According to r²SCAN, Sr₇Ag₂Au₂ (Imm2, #44) has a states at the Fermi level of 0.63 per eV per atom.
According to r2SCAN+rVV10, K₃Tl₄InI₈ (R3̄m, #166) has a formation energy of -1.0 eV per atom.
According to HSE06, KPaTe₂Cl (P2₁/m, #11) has a calculated band gap of 2.2 eV.
At the r2SCAN+rVV10 level, Sr4P3 (I-43d) shows an interband ε2 (3 eV) of 9.8 and an interband ε2 (5 eV) of 7.5.
At the r²SCAN level, ZrTi₂W (P4/mmm, #123) shows a volume of 18 Å³ per atom.
At the r²SCAN level, YNi₂Al (Pmmn, #59) shows a plasma frequency of 4.49 eV, a rms Fermi velocity of 4.54 ×10⁵ m/s, a resistivity times mean free path of 12.1 ×10⁻¹⁶ Ω m², a lowest plasma frequency of 3.01 eV, a highest plasma frequency of 5.36 eV and a resistivity times mean free path along best axis of 9.30 ×10⁻¹⁶ Ω m².
At the r2SCAN+U level, Mg(VO)₂(PO₄)₂ (C2/m, #12) shows an electron effective mass of 9.40 electron masses.
According to r²SCAN, Hf2FeRu (P4/mmm) has a volume of 16 Å³ per atom.
At the r²SCAN level, SrCrN₂ (P2₁/c, #14) shows an elastic constant (C46) of 5.4 GPa.
According to r²SCAN, KTl₂Rh₃F₁₂ (R3̄m, #166) has an electron mass (in the ab plane) of 2.7 m_e and an electron mass (along c) of 28 m_e.
According to r2SCAN shifted to the HSE06 gap, Sr₂WN₃ (P1̄, #2) has a calculated onset above band gap of 0.15 eV, an onset of direct absorption at 10 per μm of 2.55 eV, a direct absorption at 589 nm of 2.6 per μm and an efficiency of an ideal solar cell 0.5 μm thick by direct absorption of 23.4 %.
At the r²SCAN level, MgAu₂In (P2/m, #10) shows a calculated band gap of 0.0 eV.
At the r²SCAN level, Ba₂Pd₄AuGa₃ (P4̄m2, #115) shows a resistivity times mean free path along worst axis of 33.7 ×10⁻¹⁶ Ω m².
According to r2SCAN+rVV10, La₄Pt₂I₃ (P3̄m1, #164) has a unscreened plasma energy of free electrons of 1.98 eV, a least unscreened plasma energy over polarisations of 0.44 eV, a lowest plasmon of 10.33 eV, a sunlight absorbed by an opaque piece of 64 %, a daylight through a 10 nm film of 62 % and a width of hyperbolic range of 0.00 eV.
At the r2SCAN+rVV10 level, C₂H₅O₃Re (P2₁/c, #14) shows an electron mass (along b) of 12 m_e, an electron mass (at 17° from c) of 13 m_e and an electron mass (at 17° from the normal to the bc plane) of 24 m_e.
At the r²SCAN level, AlPaTiO₆ (P3̄1c, #163) shows a mean Bader charge (Al) of 2.59 e, a mean Bader charge (Pa) of 3.09 e, a mean Bader charge (Ti) of 2.36 e and a mean Bader charge (O) of -1.34 e.
According to r2SCAN+rVV10, Sr₂MgCl₆ (P2₁/c, #14) has a field gradient Vzz (Sr) of -3.06 ×10²¹ V/m², a field gradient's asymmetry (Sr) of 0.30, a quadrupole coupling size (Sr) of 22.6 MHz, a highest NQR line (Sr) of 3.73 MHz, a field gradient Vzz (Mg) of 0.66 ×10²¹ V/m² and a field gradient's asymmetry (Mg) of 0.97.
According to r2SCAN+rVV10, GaGeSb (R-3m) has a nearest neighbours (Ga–Ga) of 2.44 Å, a nearest neighbours (Ge–Ge) of 2.54 Å and a nearest neighbours (Ga–Sb) of 2.61 Å.
At the r2SCAN+rVV10 level, Rb₄Ac₃PuTe₈ (R3̄m, #166) shows a sizes of spin moments (with spin-orbit coupling, Pu) of 4.82 μB and a net spin moment (with spin-orbit coupling) of 4.87 μB per formula unit.
According to r2SCAN+rVV10 shifted to the HSE06 gap, NpSe₂Cl₂ (C2/m, #12) has a calculated onset above band gap of 0.03 eV, an onset of direct absorption at 10 per μm of 1.37 eV, a direct absorption at 589 nm of 7.5 per μm and an efficiency of an ideal solar cell 0.5 μm thick by direct absorption of 32.4 %.
At the r²SCAN level, HfCo4Ni (F-43m) shows a mean Bader charge (Hf) of 1.62 e, a mean Bader charge (Co) of -0.34 e and a mean Bader charge (Ni) of -0.25 e.
According to r²SCAN, Mg₅In (Cm, #8) has a field gradient Vzz (In) of 4.80 ×10²¹ V/m², a field gradient's asymmetry (In) of 0.46, a quadrupole coupling size (In) of 89.7 MHz and a highest NQR line (In) of 14.7 MHz.
At the r²SCAN level, CrRh₂Zn (P4/mmm, #123) shows a log moment slope with log volume of 0.98 and a hydrostatic bulk modulus of 198 GPa.
According to r²SCAN, TaMoFe (P4/nmm, #129) has a plasma frequency of 4.09 eV, a rms Fermi velocity of 4.17 ×10⁵ m/s, a resistivity times mean free path of 14.6 ×10⁻¹⁶ Ω m², a lowest plasma frequency of 2.20 eV, a highest plasma frequency of 4.76 eV and a resistivity times mean free path along best axis of 11.3 ×10⁻¹⁶ Ω m².